First-principles data

Task: estimate the optB86b-vdW result for RhPdCuAl in F-43m.
Answer: near-Fermi-level density of states (DOS, window half-width ≈ 0.4 eV) 0.363 states/eV per atom

Q: What does DFT-PBEsol give for Hf<sub>2</sub>Zr<sub>3</sub>N<sub>4</sub>(10-10) surface in P-3m1 (11.1 Å thick layer)?
A: The γ<sub>surf</sub> is 2.66 J/m^2.

Q: What does DFT-PBEsol give for Zr<sub>4</sub>TiC<sub>5</sub> in I4/mmm?
A: The single-crystal elastic constant C33 is 500.9 GPa, the single-crystal elastic constant C44 is 154.7 GPa, the ν<sub>H</sub> is 0.213, the longitudinal wave velocity of the polycrystalline aggregate is 8.505 km/s, the polycrystalline shear wave velocity is 5.139 km/s and the Debye temperature from elastic wave velocities is 734.2 K.

Q: What does EAM (force field) give for PtAuAg<sub>2</sub>(110) surface in Pmm2 (9.2 Å thick layer)?
A: The γ<sub>surf</sub> is 1.19 J/m^2.

Task: estimate the MACE-MPA-0 (machine-learned potential) result for a neutral V<sub>Al</sub> center (next to 6 Al, 4 Pt and 4 Ru) in RuRhPt<sub>2</sub>Al<sub>4</sub> in P4mm (32-atom simulation cell, with respect to the elemental phases).
Answer: E<sub>form</sub> 2.74 eV

Task: estimate the DFT-HSE06 result for a neutral Sn<sub>Ca</sub> center in CaLaInSn in F-43m (supercell of 32 atoms).
Answer: near-Fermi-level density of states (DOS, window half-width ≈ 0.4 eV) 0.516 states/eV per atom

Task: estimate the DFT-r2SCAN result for the (111) surface of MoZn3 in Pm-3m (11.0 Å film).
Answer: electron work function 4.55 eV

Q: What does DFT-PBEsol give for a neutral V<sub>Sn</sub> center (site 2 of 3) in SnGe in P-6m2 (supercell of 36 atoms) (remark: doubtful)?
A: The total magnetic moment per cell is 0.477 Bohr magnetons and the largest on-site spin moment is 0.045 Bohr magnetons.

Q: What does DFT-HSE06 give for Te substituting for S (next to 2 Ag and 2 As) in Ag2AsS3 in Cm (1 in 15)?
A: The near-Fermi-level density of states (DOS, window half-width ≈ 0.4 eV) is 0.097 states/eV per atom.

Task: estimate the DFT-r2SCAN result for Ti<sub>4</sub>CrN<sub>5</sub> in R-3m.
Answer: lattice parameter a 2.989 Å and c 36.31 Å

Q: What does DFT (LDA) give for Hf<sub>3</sub>N<sub>2</sub>(10-11) surface in R-3c (4.6 Å thick layer) (remark: doubtful: it includes the strain energy of another functional's geometry)?
A: The γ<sub>surf</sub> is 2.74 J/m^2.

Task: estimate the DFT (LDA) result for PdTl<sub>2</sub>Br<sub>2</sub>Cl<sub>4</sub>(100) surface in I4/mmm (10.4 Å thick layer) (remark: doubtful: it includes the strain energy of another functional's geometry).
Answer: γ<sub>surf</sub> 0.19 J/m^2

Task: estimate the DFT-r2SCAN result for HfTi<sub>4</sub>C<sub>5</sub>(110) surface in I4/mmm (4.4 Å thick layer).
Answer: average nearest-neighbour interatomic distance 2.089 Å, extent of the slab's atomic coordinates along the surface normal 2.257 Å and shortest nearest-neighbor distance 2.051 Å

Q: What does DFT-HSE06 give for a neutral V<sub>Sn</sub> center in MgZn<sub>3</sub>Sn<sub>2</sub>O<sub>8</sub> in C2/m (28-atom simulation cell, with respect to the elemental phases) (remark: doubtful: it includes the strain energy of another functional's geometry)?
A: The E<sub>form</sub> is 11.07 eV.

Q: What does DFT (LDA) give for Y<sub>6</sub>CuBi<sub>2</sub> in P31m (remark: doubtful: a missing or small moment may come from starting with too little spin, or none)?
A: The near-Fermi-level density of states (DOS, window half-width ≈ 0.4 eV) is 1.374 states/eV per atom and the largest on-site spin moment is 0.000 Bohr magnetons.

Q: What does MACE-MPA-0 (machine-learned potential) give for Mg<sub>6</sub>Ga<sub>5</sub>Al(001) surface in Immm (12.8 Å thick layer)?
A: The γ<sub>surf</sub> is 0.59 J/m^2.

Q: What does r²SCAN+rVV10 give for FeTi<sub>2</sub>Si<sub>2</sub>(100) surface in P4/mbm (12.0 Å thick layer) (remark: doubtful)?
A: The γ<sub>surf</sub> is 2.65 J/m^2.

Task: estimate the DFT (LDA) result for LiNbOsSn in F-43m (remark: doubtful: the gap is so narrow that the bands may be inverted).
Answer: conduction-band effective mass 0.37 m_e

Q: What does r²SCAN+rVV10 give for Cd substituting for Sn in Ruddlesden-Popper Ba2SnO4 in I4/mmm (1 in 5)?
A: The total magnetic moment per cell is 2 Bohr magnetons and the largest on-site spin moment is 0.313 Bohr magnetons.

Q: What does GW (G0W0@r²SCAN) give for a Ba<sub>Sr</sub> center (9-fold site) in strontium digermanide in Pnma (1 out of 8)?
A: The theoretical max. energy gap near E<sub>F</sub> is 0.998 eV and the theoretical E<sub>gap</sub> (HOMO-LUMO) is 0.998 eV.

Q: What does DFT-HSE06 give for an In<sub>Sn</sub> center in Fe<sub>3</sub>SnC in Pm-3m (1 out of 8)?
A: The electron spin polarization in an energy window around E<sub>F</sub> is -29.96 % and the largest on-site spin moment is 2.039 Bohr magnetons.

Task: estimate the DFT-PBEsol result for WNi<sub>2</sub>Cu in P4/mmm.
Answer: frequency of the lowest Γ-point optical mode (negative values denote imaginary frequencies) 134.2 cm⁻¹

Q: What does DFT-r2SCAN give for an In<sub>Al</sub> center in Co<sub>2</sub>Al<sub>2</sub>Si in P-3m1 (1 out of 12)?
A: The lattice parameter a is 3.874 Å, the c is 4.957 Å, the ⟨d⟩ from the doped site to its 11 NNs is 2.709 Å and the per-atom volume change ΔV/V<sub>0</sub> is 1.731 %.

Q: What does DFT-HSE06 give for Cs<sub>5</sub>CuAs<sub>2</sub> in R-3m?
A: The theoretical minimum vertical band gap is 1.893 eV and the m<sub>h</sub>* (harmonic average over directions) is 0.862 m_e.

Q: What does r²SCAN+rVV10 give for CsTaAs<sub>2</sub>O<sub>8</sub> in C2/m?
A: The formation energy is -2.06 eV atom⁻¹.

Task: estimate the DFT-PBEsol result for HfPt<sub>2</sub>Au(110) surface in P4/mmm (9.7 Å thick layer).
Answer: near-Fermi-level density of states (DOS, window half-width ≈ 0.2 eV) 0.380 states/eV per atom

Q: What does DFT (LDA) give for a Ga<sub>Sn</sub> center (site 3 of 3) in Sn<sub>4</sub>S<sub>4</sub>Se<sub>3</sub>Te in Cm (1 out of 8)?
A: The theoretical E<sub>gap</sub> (HOMO-LUMO) is 0.000 eV.

Task: estimate the DFT-HSE06 result for a neutral V<sub>Pt</sub> center (10-fold site) in Ca<sub>2</sub>Pt<sub>6</sub>Si<sub>3</sub> in P31m (33-atom simulation cell, with respect to the elemental phases) (remark: doubtful: it includes the strain energy of another functional's geometry).
Answer: E<sub>form</sub> 1.72 eV

Q: What does DFT-r2SCAN give for the (11-20) surface of NiCo2Ge2 in P-6m2 (3.9 Å film) (remark: not the ground state; doubtful)?
A: The electron spin polarization in an energy window around E<sub>F</sub> is -4.91 %.

Task: estimate the DFT-r2SCAN result for a neutral V<sub>O</sub> center (site 1 of 2) in CdIn<sub>2</sub>SnO<sub>6</sub> in R3 (30-atom simulation cell, with respect to the elemental phases).
Answer: E<sub>form</sub> 4.08 eV

Q: What does DFT-PBEsol give for Ge substituting for As in Cu3AsS4 in I-42m (1 in 4)?
A: The substitutional energy is -1.17 eV.

Q: What does DFT-r2SCAN give for PdGaO<sub>2</sub>(11-20) surface in R-3m (7.3 Å thick layer)?
A: The electron work function is 4.42 eV.